Q: What does DFT-PBEsol give for a single W adatom on Ni-substituted Ta(110) (Ni in 1/4 of the top layer) (remark: the added element's arrangement is assumed)?
A: The distance to the nearest Ta atom (at the easiest hop's saddle) is 2.38 Å, the height above the clean surface's outermost atom (at the easiest hop's saddle) is 1.81 Å, the Bader charge (at the easiest hop's saddle) is -0.42 e and the magnitude of its Hirshfeld spin moment (at the easiest hop's saddle) is 0.00 μB.